BaCa2Os4Si4 (I4mm), (001) surface by DFT-r2SCAN → γ_surf 0.25 J m-2
Cu3 Pa1 Te4 (P-43m), (311) surface plane by r2SCAN+rVV10 (remark: may be polar) → γ_surf 0.45 J m-2
N3 Sc1 Ti2 (Immm), (010) surface plane by DFT-r2SCAN → γ_surf 1.44 J m-2
Ba2P2S6 (P-1), (111) surface by r2SCAN+rVV10 → γ_surf 0.39 J m-2
Be1 N4 Si2 Zn1 (Pc), (010) surface plane by DFT-r2SCAN → γ_surf 2.33 J m-2
Lu3CuGeS7 (P63), (10-11) surface by DFT-r2SCAN (remark: may be polar) → γ_surf 0.69 J m-2
AlTe3 (Ibam), (101) surface by r2SCAN+D4 (remark: perhaps lowered by a distortion) → γ_surf 0.16 J m-2
C1 Ca3 Zn1 (Pm-3m), (221) surface plane by DFT-r2SCAN → γ_surf 0.55 J m-2
Cd1 Hg1 Pd4 Y1 (Cmmm), (110) surface plane by DFT (LDA) → γ_surf 1.60 J m-2
N4 Ta3 Ti1 (P-6m2), (10-10) surface plane by DFT-r2SCAN → γ_surf 2.51 J m-2
Cr1 Gd1 Sc22 Se24 Te12 (Pm), (010) surface plane by r2SCAN+rVV10 → γ_surf 0.51 J m-2
In3 Pd2 Rh2 Zn1 (Pn-3m), (321) surface plane by r2SCAN+rVV10 → γ_surf 1.46 J m-2
MgAlTe2I (I-42d), (112) surface by r2SCAN+rVV10 (remark: may be polar) → γ_surf 0.47 J m-2
Ca2 Mg1 Pd13 Si2 (I4mm), (118) surface plane by DFT-r2SCAN → γ_surf 1.41 J m-2
OsSeS (R3), (0001) surface by DFT-r2SCAN → γ_surf 1.48 J m-2
ordered Sn0.5Ge0.5Te0.5S0.5 (R3m), (10-14) surface plane by DFT-r2SCAN → γ_surf 0.16 J m-2
ordered Sn0.25Ge0.5Si0.25 (I-42d), (102) surface plane by DFT-r2SCAN → γ_surf 1.08 J m-2
C3 Hf2 Hg2 Zr2 (P-3m1), (0001) surface plane by DFT-r2SCAN → γ_surf 0.90 J m-2
Ba6 O18 Sc2 Te3 (Immm), (110) surface plane by DFT-r2SCAN → γ_surf 0.98 J m-2
Ca2SnS4 (Cmmm), (010) surface by r2SCAN+rVV10 → γ_surf 0.53 J m-2
Ca1 Li4 N6 Si2 Sr2 (C2/m), (111) surface plane by DFT-r2SCAN → γ_surf 0.95 J m-2
O6 Rb1 Ti2 Y1 (P4/mmm), (001) surface plane by DFT-r2SCAN → γ_surf 0.34 J m-2
2H-Ag, (20-21) surface plane by DFT-r2SCAN → γ_surf 0.98 J m-2 [experiment: Ag (Fm-3m): mean surface energy 1.14 J/m² (crystal-vapour)]
Ag1 S16 Sc31 Se32 (C2/m), (10-1) surface plane by DFT-r2SCAN → γ_surf 0.49 J m-2
TaNi2Be (P63/mmc), (11-21) surface, no spin by DFT-PBEsol → γ_surf 2.88 J m-2
Bi1 Ca1 La1 O6 Sr1 (Pc), (111) surface plane by DFT-r2SCAN → γ_surf 1.10 J m-2
Ge2 Mn1 Zr2 (P4/mbm), (111) surface plane by DFT-r2SCAN → γ_surf 1.72 J m-2
Cr2 Mo2 O12 V1 (Pbcn), (100) surface plane by DFT-r2SCAN → γ_surf 0.47 J m-2
Rh3 Sb1 Te2 (Cmcm), (061) surface plane by r2SCAN+rVV10 → γ_surf 0.90 J m-2
Fe1 Mn1 Si2 (P21), (210) surface plane by DFT-r2SCAN → γ_surf 1.91 J m-2
Sc5Ta2N8 (Cmcm), (001) surface by DFT-r2SCAN → γ_surf 1.33 J m-2
Re5PtB (Cmcm), (113) surface by DFT-r2SCAN → γ_surf 3.07 J m-2